{"formula": "AlTaN2O", "sg": "P4mm", "case": "pressure: 10 GPa", "xc": "HSE", "V/N [A^3/atom]": 13}